Computed values

Experimentally, SiC (α, P63mc) has an electron mass of 0.6 m_e (averaged effective mass). r²SCAN+rVV10 predicts that wurtzite SiC has an electron effective mass of 0.35 m₀.

HSE06 with spin-orbit coupling where it matters, over all directions gives BaPb(BO3)2 (R-3, #148) an electron effective mass of 0.89 m₀.

HSE06 with spin-orbit coupling where it matters, over all directions gives NdGaO3 (Pnma, #62) (remark: without spin-orbit coupling) an electron effective mass of 0.46 m₀.

HSE06 with spin-orbit coupling where it matters, over all directions predicts that orthorhombic MgSnN2 has an electron effective mass of 0.21 m₀.